r2SCAN gives Cu4OF5 (Pmn21) a volume of 12 Å³/atom.
r2SCAN gives the 119Sn Mössbauer spectrum of La2Rh4ScSn3 (P-4m2) a mean isomer shift against CaSnO3 or SnO2 of 1.64 mm/s.
r2SCAN predicts that MgNa2O6Rh2 (C2/m) has an electrons per atom (filled shells, Rh 4d) of 7.0, a band centre from the Fermi level (filled shells, Rh 4d) of -3.30 eV, an electrons per atom (filled shells, O 2p) of 5.0 and a band centre from the Fermi level (filled shells, O 2p) of -3.51 eV.
r2SCAN+rVV10 predicts that SnVS3 (Pnma) has a bulk modulus of 40 GPa.
r2SCAN+rVV10 predicts that zirconium diselenide (ZrSe2) (P63/mmc) has a mean Bader basin volume (Zr) of 13.6 Å³ and a mean Bader basin volume (Se) of 31.3 Å³.
r2SCAN+U+rVV10 predicts that CsI6MgTi (C2) has a site moments (Ti) of 0.96 μB.
r2SCAN+rVV10 predicts that cesium tetrathioantimonate (Cs3SbS4) (Pnma) has a mean Bader basin volume (Cs) of 38.7 Å³, a mean Bader basin volume (Sb) of 18.7 Å³ and a mean Bader basin volume (S) of 37.5 Å³.
r2SCAN+rVV10 predicts that BiSb5 (Cc) has a nearest neighbours (Sb–Sb) of 2.91 Å and a nearest neighbours (Bi–Sb) of 3.00 Å.
r2SCAN with spin–orbit coupling gives Ca2F6Zn (P21/c) a valence spin splitting of 0.00 meV, a valence spin splitting coefficient α of 0.00 eV Å, a conduction spin splitting of 0.00 meV and a conduction spin splitting coefficient α of 0.00 eV Å.
HSE06 gives BrCuH6N2 (C2/c) a calculated least direct gap of 3.50 eV and a calculated band gap with spin-orbit coupling of 3.50 eV.
r2SCAN predicts that SrCeMoN4 (P21/m) has an energy above hull of 76 meV/atom, a cohesive energy of 5.45 eV/atom and a density of 5.28 g/cm³.
r2SCAN gives AuMg4Pt (R-3m) an energy of formation of -0.6 eV/atom.
r2SCAN predicts that PtRh2Sn (P4/mmm) has a shear modulus of 94.5 GPa, a Young's modulus of 249 GPa, a Poisson ratio of 0.32, a density of 13.9 g/cm³, a hydrostatic bulk modulus of 224 GPa and a universal anisotropy index of 0.48.
r2SCAN+rVV10 predicts that Bi2O2(TeO3) (Aem2) has an electrons per atom (filled shells, Te 5p) of 2.0, a band centre from the valence band top (filled shells, Te 5p) of -4.38 eV, an electrons per atom (filled shells, O 2p) of 5.0 and a band centre from the valence band top (filled shells, O 2p) of -2.63 eV.
r2SCAN with spin–orbit coupling predicts that MoNa2Nb2S6 (R32) has a valence spin splitting of 1 meV and a conduction spin splitting of 38 meV.
r2SCAN+rVV10 shifted to the HSE06 gap predicts that C7H8S3 (P212121) has a refractive index at 589 nm (along a) of 1.99, a refractive index at 589 nm (along b) of 1.88 and a refractive index at 589 nm (along c) of 1.86.